Simulation summary

1. interstitial O in amorphous In-Zn-O with an In/Zn atomic ratio of 1/1: HSE06 (relaxed in HSE06) (remark: a learned potential made the glass; not checked against measurements, and a related check on crystals missed) site-to-site scatter (1σ) of the effective correlation energy U 0.30 eV